First-principles data

[HSE06 on a learned potential's paths] ZrBa2S4 (I4/mmm, #139), S vacancy (V(S)) diffusion, ion charge: -2, path: the easiest: migration barrier = 0.65 eV
[r2SCAN] Ir3SmB2 (P6/mmm, #191), (0001) surface plane, terminated by a half-occupied layer of SmB2 over 3 Ir: surface energy = 2.17 J/m2